{"compound": "Mg2Y2LuIn", "space_group": "P-3m1", "method": "MACE-MPA-0 (machine-learned potential)", "average volume per atom [Å^3/atom]": 26.5}
{"compound": "FeTi4", "space_group": "I4/m", "method": "EAM (force field)", "lowest optical-branch frequency at the BZ center (negative for an imaginary mode) [1/cm]": 140.0}
{"compound": "AlTa", "space_group": "P21/m", "method": "DFT-HSE06", "remark": "doubtful: it includes the strain energy of another functional's geometry", "formation energy from the elements [eV/atom]": -0.31, "observed": "AlTa (phase not stated): formation enthalpy -19.2 kcal/mol (298 K)"}
{"compound": "full-Heusler SnNi2Zr", "system": "on the lattice of NbNi2Sn", "method": "LAK", "DOS near E_F (about ±0.2 eV) [states/eV per atom]": 0.536, "average band velocity magnitude at E_F [10⁵ m/s]": 3.780, "maximum atom-resolved spin moment [μ_B]": 0.000}